First-principles data

transition-state theory on rev-vdW-DF2//r2SCAN+rVV10 predicts that the reaction Ru(dmbd)(CO)3 → Ru(CO)3* + dmbd* (Ru(dmbd)(CO)3 = tricarbonyl(2,3-dimethylbutadiene)ruthenium) at a full inhibitor layer of ethanol (bound by EtOH → C2H5O* + ½ H2; 6.7 per nm²), less one molecule per cell, on bare TiN(100) (1.78 nm² cell, gas at 10 Pa) (remark: not checked against measurements; a by-product's leaving isn't counted; a structure isn't fully relaxed; from a constrained structure, not a true saddle; its electronic state is in doubt; the product can fall back, so it assumes a further step that takes 1 s; with estimated vibrations) has a base-10 logarithm of the per-site net rate in s⁻¹ at 150 °C, assuming no competing reactions of -34.4, a base-10 logarithm of the per-site net rate in s⁻¹ at 250 °C, assuming no competing reactions of -30.6 and a base-10 logarithm of the per-site net rate in s⁻¹ at 350 °C, assuming no competing reactions of -27.9.

DFT (LDA) gives polar orthorhombic (Pca21) Hf0.5Zr0.5O2 with Ti on 6.25% of the cation sites ((001) film at -2% biaxial strain, one quasi-random Hf15Zr15Ti2O64 cell) (remark: not checked against measurements) a unit-cell dimension a of 5.082 angstrom, a lattice constant b of 4.876 angstrom and a c-axis length of 5.070 angstrom.

DFT-r2SCAN gives an O atom (bonded to 1 In and 3 Zn at 1.93 to 2.13 Å) in non-crystalline In–Ga–Zn oxide with [In]:[Ga]:[Zn] = 1:1:2 (pristine structure from quench run 1) (remark: such values missed their lab check; a learned potential made the glass) a C_Q (e²qQ/h) of ¹⁷O of -2.36 MHz and a η$_{Q}$ of 0.65.

ωB97M-V//ωB97X-D3(BJ) predicts that gaseous Zn(NEtMe)2 (name: bis(ethylmethylamido)zinc) (remark: not checked against measurements; the ion is at best metastable) has an adiabatic electron affinity E$_{ea}$ of -0.13 eV and a negative-ion vertical detachment energy of 1.08 eV.

HSE06 on r2SCAN geometries gives an O atom (bonded to 4 In; 3.27 Å from the defect) at an O vacancy holding two H (charge +2; as one H on metal and a hydroxyl; the missing O was bonded to 3 In and 1 Zn; nearest metals Zn at 1.9 Å, In at 2.1 Å, In at 2.2 Å, In at 2.4 Å and In at 3.6 Å) in non-crystalline In–Ga–Zn oxide with [In]:[Ga]:[Zn] = 4:1:1 (remark: such values missed their lab check; a learned potential made the glass) a C_Q (e²qQ/h) of ¹⁷O of -3.15 MHz.

LAK on r2SCAN geometries gives an O atom (bonded to 2 Ga and 1 Zn at 1.88 to 1.97 Å) in a-InGaZnO$_{4}$ (cooling rate 3 K/ps) (pristine structure from quench run 2) (remark: such values missed their lab check; a learned potential made the glass) a C_Q (e²qQ/h) of ¹⁷O of 4.54 MHz.

DFT-r2SCAN predicts that Cr on Si's site in 3C-SiC (F-43m) (charge +2) has a d(Cr–C) for the 4 closest C atoms of 1.86 angstrom and a k$_{stretch}$(Cr–C) for the 4 nearest C atoms of 13.2 eV/Å².

RPBE on r2SCAN geometries gives Co impurity in TiSi$_{2}$ (Fddd, orthorhombic) (rich limits from the elemental reference phases or the onset of spontaneous vacancy formation, neglecting secondary compound phases) (remark: not checked against measurements) an equilibrium E$_{a}$ for interstitial diffusion from the ground-state site, Ti-rich of 2.01 eV and an equilibrium E$_{a}$ for interstitial diffusion from the ground-state site, Si-rich of 2.40 eV.

harmonic transition-state theory on r2SCAN+rVV10//rev-vdW-DF2 predicts that the reaction Mo((CH3)3CN)(N(CH3)2)* → Mo((CH3)3CN)* + N(CH3)2* on Si-terminated Mo3Si(110) (remark: the same calculation in rev-vdW-DF2 missed its lab check on barriers) has a base-10 logarithm of the forward reaction rate constant in s⁻¹ at 200 °C of 2.6, a base-10 logarithm of the forward reaction rate constant in s⁻¹ at 300 °C of 4.4, a base-10 logarithm of the forward reaction rate constant in s⁻¹ at 400 °C of 5.6 and a log10 of the reverse rate constant in s⁻¹ at 300 °C, per site at unit coverages of 6.9.

HSE06 (partly with r2SCAN force constants) + T-matrix and Boltzmann transport predicts that Y on Mg's site in MgO (Fm-3m) (charge +1, no free-carrier scattering, 1e20 defects/cm³) (remark: the same calculation in r2SCAN missed its lab check on dopants that give free carriers) has a lattice thermal conductivity at 300 K with defect scattering from the mass difference only of 45.5 W m⁻¹ K⁻¹.

r2SCAN on HSE06 geometries predicts that In$_{\mathrm{i}}$ in cubic InP (F-43m, cubic) (spin-1/2 center with charge +2 and near-T$_{d}$ symmetry) has a spin population summed over all In atoms of 0.55 electrons and a spin population summed over all P atoms of 0.45 electrons.

r2SCAN-D4//ωB97X-D3(BJ) predicts that the pre-reaction complex of the gas-phase protolysis TiI4 + CH3CH(CH3)OH → Ti(CH3CH(CH3)O)I3 + HI (multiplicity: singlet) (remark: not checked against measurements) has an enthalpy change from the free reactants at 298 K of -42.7 kJ/mol.

r2SCAN + Boltzmann transport gives RuAl (CsCl-type) (110) plane, no roughness or adsorbates (primitive surface mesh) (remark: this method missed its lab check on pure metals) a surface diffuseness 1 − p (0 = fully specular) of 0.417, a surface-scattering contribution to the resistivity–thickness product per surface, thick-film limit, averaged over current directions of 4.55 μΩ cm nm, a (ρ$_{film}$ − ρ$_{0}$)·t/2 for a thick film with two identical surfaces, j ∥ [001] of 0.53 μΩ cm nm, a (ρ$_{film}$ − ρ$_{0}$)·t/2 for a thick film with two identical surfaces, j ∥ [1-10] of 8.55 μΩ cm nm, a diffuse scattering fraction 1 - p before relaxation (0 for specular scattering) of 0.420 and a (ρ$_{film}$ − ρ$_{0}$)·t/2 for a thick film with two identical, totally diffuse surfaces of 10.91 μΩ cm nm.

scalar-relativistic CCSD(T) gives a pair of neutral Ne and Cd atoms in vacuum (lowest-lying state found, measured from the free-atom dissociation limit) (remark: not checked against measurements) an interatomic potential at 3 Å of 0.065 eV.

r2SCAN+rVV10 gives trichloro(cyclopentadienyl)hafnium adsorbed on a full inhibitor layer of bis(dimethylamino)dimethylsilane (bound by SiMe2(NMe2)2 + H* → SiC4H12N* + C2H7N; 2.1 per nm²) on amorphous SiO$_{2}$ surface with an OH density of 4.1 nm⁻² (cell footprint 1.45 nm²) (remark: one patch of a glass that a learned potential made; the slab has a lower form) a minimum interatomic distance between H of the adsorbed molecule and O of the substrate surface of 2.43 angstrom, a h(Hf) of the precursor above the uppermost heavy atom of the unperturbed layer of 1.5 angstrom and a net QTAIM (Bader) charge of the adsorbed species of -0.01 e.

BEEF-vdW on rescaled rev-vdW-DF2 geometries predicts that Cl substituting for one Ir atom 2.2 Å beneath the stepped Ir(211) surface (optimized geometry has Cl off its nominal site) (remark: the same calculation in rev-vdW-DF2 missed its lab check on pure metals; metastable, as the impurity lies over 1 eV lower away from the site) has a substitution energy of Cl for Ir (Cl referenced to gas-phase HCl minus ½ H$_{2}$, Ir to solid Ir) of 4.57 eV and a segregation energy relative to the equivalent site 4.6 Å below the surface (negative if this site is favored) of -0.46 eV.

LAK + defect scattering theory predicts that substitutional F (F_Ti) in the off-centre configuration in TiSi (Pnma, orthorhombic) (remark: not checked against measurements; only the initial slope, as a whole at.% may add far less; another form has nearly the same energy) has a Tr(Δρ$_{0}$)/(3c) (c → 0) of 101 μΩ cm per at.%.

r2SCAN on r2SCAN+rVV10 geometries predicts that a Cl atom (in AlCl2; bonded to Al, and to Ru of the surface) of reacted AlCl3 (split into AlCl2 (on Ru) and Cl (on Ru)) on bare Ru(0001) (coverage 0.99 per nm²) (remark: other products may be lower) has a Bader effective charge of chlorine in the ground state of -0.70 e, a Bader atomic charge q(Cl) in the core-hole final state, hole charge counted of -0.09 e and a Bader electron gain ΔN of the adsorbate in response to core ionization (overestimates the transferred charge) of 0.59.

HSE06-D3//r2SCAN+rVV10 predicts that CF on a clean silicon (100) surface, p(2×2) reconstruction with asymmetric (buckled) dimers (molecular adsorption, coverage 0.85 nm⁻²) (remark: the same calculation in r2SCAN+rVV10 missed its lab check; at best metastable, as a reacted form is lower in r2SCAN+rVV10) has an energy of adsorption, negative when adsorption is favorable of -3.38 eV.

r2SCAN+rVV10 predicts that Cr(CO)$_{6}$ on unpassivated, bare W(110) (molecular adsorption, coverage 0.88 nm⁻²) (remark: this method missed its lab check; at best metastable, as a reacted form is lower in r2SCAN+rVV10) has an energy of adsorption, negative when adsorption is favorable of -5.05 eV.

LDA on r2SCAN+rVV10 geometries gives free-standing α-Al$_{2}$O$_{3}$ in the corundum structure (R-3c, (11-20) slab, thickness = 6 cation layers) (orientation given in the axes of a 4.8 × 4.8 × 13.0 Å cell, both faces clean) (remark: not checked against measurements) a surface energy γ (mean of both faces) of 2.40 J/m2, an energy relative to the bulk α (corundum, R-3c) phase of 444.5 meV per cation and an absolute vacuum-level difference between the two surfaces of 0.00 eV.

r2SCAN-D4/SMD//B3LYP-D4 gives Si–H bond breaking by F⁻ attack on Si(GeH$_{3}$)F$_{2}$-H in water (cluster model for SiGe) (1 M etchant, 3 more waters treated explicitly, associative channel) (remark: this method missed its lab check) a Gibbs energy of the fourth transition state relative to the separated reactants (Si-H breaks and 3 H transfers, 25 °C) of 42.7 kJ/mol and a Gibbs free energy of the product complex relative to the separated reactants at 25 °C of -108.8 kJ/mol.

transition-state theory on optB88-vdW//r2SCAN+rVV10 gives the reaction Ru(EtCp)2 → C14H17Ru* + H* (by C-H scission; Ru(EtCp)2 = bis(ethylcyclopentadienyl)ruthenium) on clean Mo(110) surface (supercell area 1.12 nm², p$_{gas}$ = 10 Pa) (remark: r2SCAN+rVV10 missed its lab check on sticking probabilities; crowded by its periodic images) a lg(k$_{rev}$/s⁻¹), T = 250 °C of 1.3 and a log10 of the reaction probability per surface collision at 250 °C of 0.0.

DFT-r2SCAN predicts that a Zn atom (bonded to 4 O; 2.09 Å from the defect) at an O vacancy holding one H (charge +1; as H on metal; the missing O was bonded to 2 In and 1 Zn; nearest metals In at 2.0 Å, Zn at 2.1 Å, In at 2.2 Å, In at 3.1 Å and Zn at 3.7 Å) in amorphous In-Zn oxide (In:Zn = 1:1) (remark: such values missed their lab check; a learned potential made the glass) has a zinc-67 quadrupolar coupling C_Q of -23.5 MHz and a η$_{Q}$ of 0.61.

DFT (LDA) predicts that TiO$_{2}$:Ba,F (rutile, 1 Ba_Ti + 2 F_O in 8 f.u.) (single-domain Imm2 phase, lowest-energy configuration sampled, clamped at its stress-free lattice, 0 K, parent rutile axes ordered a ≤ b) (remark: the same calculation in r2SCAN+rVV10 missed its lab check; the rutile cell is partly reconstructed; undoped rutile TiO2 comes out much too soft) has an average static permittivity ⟨ε$_{s}$⟩ of 28.4, an a-axis static dielectric constant of 29.2, a static dielectric constant along b of 29.2 and a static k value in the c direction of 26.7.

r2SCAN + spin-orbit coupling predicts that PdTl$_{2}$Se$_{2}$ (Pbam, orthorhombic) (r²SCAN geometry, c < a < b setting) (remark: without dispersion, so weakly bound layers or chains may lie too far apart; its Fermi surface is small, so slight doping could change this greatly; it has a gap, or nearly one, in some functional, so may be no metal) has a Fermi velocity averaged over the Fermi surface of 2.72 ×10⁵ m/s.

DFT-HSE06 predicts that N$_{\mathrm{O}}$ in c-In$_{2}$O$_{3}$ (charge 0, spin 1/2, about C1 symmetry, nucleus: In with 5 O at 2.14 to 2.27 Å and 1 N at 2.18 Å, 2.18 Å from the atom with the most spin) (remark: the isotropic part lacks core polarization) has a Fermi contact hyperfine parameter a of ¹¹⁵In of -161 MHz and an anisotropic ¹¹⁵In hyperfine interaction constant b (A∥ = a + 2b) of -3.47 MHz.

RPBE predicts that In on Co's site in fluorite-type CoSi2 (Fm-3m) (remark: not checked against measurements) has a diagonal component of the isotropic elastic dipole tensor, P$_{11}$ = P$_{22}$ = P$_{33}$ (positive for lattice expansion) of 21.5 eV.

DFT-r2SCAN gives a Ga atom (bonded to 4 O; 3.71 Å from the defect) at interstitial H (charge -1; as H on metal; nearest metals In at 1.8 Å, Ga at 1.9 Å, Ga at 3.2 Å, In at 3.3 Å and Ga at 3.7 Å) in amorphous In-Ga oxide (In:Ga = 1:2) (remark: not checked against measurements; a learned potential made the glass; usually not the lowest form at this charge; without the cell's charged background, about 0.2 eV higher per unit of positive charge; with the core hole its sign may differ) an initial-state Ga 1s core-level binding energy shift relative to the Ga average in the defect-free film of -0.14 eV and a Ga 1s binding energy shift in the initial-state approximation, relative to the same atom without the defect of -0.06 eV.

transition-state theory on HSE06-D3(BJ)//r2SCAN+rVV10 gives the reaction O-H* + HfCpCl3 → O-Hf(C5H5)Cl2* + HCl (HfCpCl3 = trichloro(cyclopentadienyl)hafnium) on amorphous Ta2O5 with 4.7 OH per nm² (1.27 nm² cell, gas at 10 Pa) (remark: not checked against measurements; one patch of a glass that a learned potential made; other bonds change too; the slab has a lower form; with estimated vibrations) an Arrhenius-form activation energy for release of the gaseous product from the surface at 250 °C of 0.57 eV and a base-10 logarithm of the product desorption rate constant in s⁻¹ at 250 °C of 10.6.

G₀W₀@r2SCAN + r2SCAN+rVV10 relaxation energies predicts that B$_{\mathrm{Te}}$ in ZnTe (F-43m, cubic) (remark: spin-orbit coupling matters here, and is left out; an unsure finite-size correction; not converged with the cell's size; not checked against measurements) has a (3-/2-) defect level above the top of the valence band of 1.93 eV.

PW6B95-D3(BJ)//ωB97X-D3(BJ) predicts that the gas-phase complex formed between HfCl$_{4}$ and SiH(OSiH$_{3}$)$_{3}$ before they react to yield Hf(Si(OSiH$_{3}$)$_{3}$)Cl$_{3}$ and HCl (singlet; second reactant: a molecular model of a hydride; surface modeled: silica) (remark: not checked against measurements) has an enthalpy change from the free reactants at 298 K of -78.1 kJ/mol.